Computed values

With PBE, we obtain for a neutral O vacancy in a sheet of LiOH (24-atom cell, from the pure elements) a formation energy of 4.08 eV.
Calculations on an atomically thin sheet of Mo2SeS3 (space group #8) (N = 2 layers) with r²SCAN+rVV10 (remark: doubtful) yield an EA of 3.97 eV.
With PBE, we obtain for arsenic replacing silicon (As(Si)) (next to 3 Co and 6 Ti) in TiCoSi (space group #157) (site fraction 1/9) a near-Fermi-level density of states (DOS, window half-width ≈ 0.4 eV) of 0.766 states/eV per atom, a total magnetic moment per cell of 0.002 μB and a maximum site-projected spin moment of 0.000 μB.
Calculations on an atomically thin sheet of PbSnO2 (space group #129) (N = 3 layers) with r²SCAN+D3(BJ) (remark: doubtful) yield an E_vac − E_VBM of 3.39 eV.
Calculations on tungsten replacing molybdenum (W(Mo)) (site 1 of 3) in TiMo3CN3 (space group #156) (8.33% W doping) with PBE yield a near-Fermi-level density of states (DOS, window half-width ≈ 0.4 eV) of 0.500 states/eV per atom.
With PBE, we obtain for the (001) surface of WCoB (space group Pnma) (6.6 Å film) a near-Fermi-level density of states (DOS, window half-width ≈ 0.2 eV) of 0.873 states/eV per atom.
With LDA, we obtain for Ta2TeSe2S (space group P3m1) (remark: doubtful: it includes the strain energy of another functional's geometry) a formation enthalpy of -0.76 eV atom⁻¹.
With MACE-MPA-0 (machine-learned potential), we obtain for CaPt3O4 (space group #223) an average volume per atom of 12.5 Å^3/atom.
Calculations on NbCoSn (space group F-43m) with PBEsol yield a formation enthalpy of -0.39 eV atom⁻¹.
With PBEsol, we obtain for GeC7 (space group #215) (remark: doubtful: it includes the strain energy of another functional's geometry) a mixing energy relative to C and Ge in the Fd-3m structure of 726.3 meV per atom.
With AM05, we obtain for a ScCu2N2Cl(11-20) slab (space group #187) (6.3 Å slab) a calculated E_g of 0.00 eV.
Calculations on Hg substituting for Ga (next to 1 P and 3 Sb) in Ga2PSb (space group R3m) (1 in 16) with PBE (remark: doubtful) yield a total magnetic moment per cell of 0.000 μB and a maximum site-projected spin moment of 0.000 μB.